F-adsorbed Ru(101̄0) (θ = 26.2 F/nm², initially adsorbate-free surface), in-plane supercell area: 0.92 nm2
functional: r2SCAN+rVV10
remark: a rebuilt layer, which a real surface needn't reach; its electronic state is in doubt; r2SCAN+rVV10's magnetism here may be an artefact
q_F from Bader charge analysis, averaged over added F with 3 Ru in the first coordination shell: -0.63 e
average F–Ru distance for added F with 3 bonded Ru neighbours: 2.192 Å

In-Ga-Zn oxide (amorphous, 2:3:1 metal atomic ratio), In atom (bonded to 5 O at 2.08 to 2.17 Å), sample 7, generated by quenching, no defect introduced
functional: r2SCAN with semicore states
remark: such values missed their lab check, which had only other elements; a learned potential made the glass; the sign means little, as η is near 1
¹¹⁵In quadrupolar coupling constant C_Q: 172 MHz